{"formula": "BaMgAg", "sg": "P4/nmm", "xc": "hybrid DFT (HSE06)", "remark": "doubtful: it includes the strain energy of another functional's geometry", "formation energy [eV per atom]": -0.19}
{"formula": "InTe-I", "xc": "PET-MAD-S 1.6 (machine-learned potential)", "formation energy [eV per atom]": -0.40, "experimental value": "formation enthalpy = -17.2 kcal/mol (298 K)"}
{"formula": "IrSn3Pb", "sg": "Aem2", "xc": "PET-MAD-S 1.6 (machine-learned potential)", "formation energy [eV per atom]": -0.08}
{"formula": "LaNbMnGe2", "sg": "I-4m2", "xc": "PET-OMat-S (machine-learned potential)", "formation energy [eV per atom]": -0.50}
{"formula": "Cu2InGaSe4", "sg": "I-4, no. 82", "xc": "DFT (PBEsol)", "formation energy [eV per atom]": -0.33}
{"formula": "SnSTe", "sg": "Pmc21", "xc": "DFT (LDA)", "formation energy [eV per atom]": -0.27}
{"formula": "Zr6In4AlGa", "sg": "I4/mmm", "xc": "DFT (PBEsol)", "formation energy [eV per atom]": -0.43}
{"formula": "MnFe5Ni", "sg": "R3m, no. 160", "xc": "MS0", "remark": "doubtful: it includes the strain energy of another functional's geometry", "formation energy [eV per atom]": 0.17}